DFT results

bare Ru(0001) surface, C atom (bonded to H, O and 2 C; one of 4 alike) of intact adsorbed Ti(OiPr)4, surface concentration Γ = 0.63 nm⁻²
functional: r2SCAN+rVV10
bond distance R(C–H): 1.12 Å
bond distance R(C–O): 1.43 Å
carbon–carbon bond length: 1.51 Å
vertical position with respect to the top non-H surface atom prior to adsorption: 2.8 Å

bare W(110) surface, C atom (in C5H13O2Si; bonded to 3 H and O; one of 2 alike) of reacted Si(nPr)(OMe)3 (split into C5H13O2Si (on W) and CH3O (on W)), surface concentration Γ = 0.67 nm⁻²
functional: r2SCAN+rVV10
remark: other products may be lower
bond distance R(C–H): 1.09 Å
bond distance R(C–O): 1.43 Å
vertical position with respect to the top non-H surface atom prior to adsorption: 3.2 Å

(101) surface of α-cristobalite SiO$_{2}$ with a single-silanol density of 4.9 nm⁻², C atom (bonded to 2 H, C and Al; C-C 1.54 Å, C-Al 1.97 Å) of intact adsorbed AlEt2Cl, surface concentration Γ = 0.61 nm⁻²
functional: r2SCAN+rVV10
bond distance R(C–H): 1.10 Å
vertical position with respect to the top non-H surface atom prior to adsorption: 1.6 Å

bare Mo(110) surface, C atom (bonded to H and 2 C, and to Mo of the surface; C-C 1.43 to 1.47 Å, C-surface Mo 2.49 Å; one of 3 alike) of intact adsorbed SiPh(OMe)3, surface concentration Γ = 0.65 nm⁻²
functional: r2SCAN+rVV10
bond distance R(C–H): 1.09 Å
vertical position with respect to the top non-H surface atom prior to adsorption: 2.2 Å

bare Al(111), C atom (in CH3; bonded to 3 H, and to Al of the surface) of the adsorbed product of the step GaMe3 → GaMe2* + Me*, coverage 0.91 per nm²
functional: r2SCAN+rVV10
remark: the product may have lower forms
bond distance R(C–H): 1.09 Å
carbon–aluminum bond distance to the surface: 2.01 Å
vertical position with respect to the top non-H surface atom prior to adsorption: 2.6 Å

OH-terminated amorphous HfO$_{2}$ (6.7 OH nm⁻²), C atom (bonded to 3 H and C; one of 2 alike) of intact adsorbed HNEt2, surface concentration Γ = 0.84 nm⁻²
functional: r2SCAN+rVV10
remark: one small patch, and a learned potential made the glass
bond distance R(C–H): 1.09 Å
carbon–carbon bond length: 1.51 Å
vertical position with respect to the top non-H surface atom prior to adsorption: 0.0 Å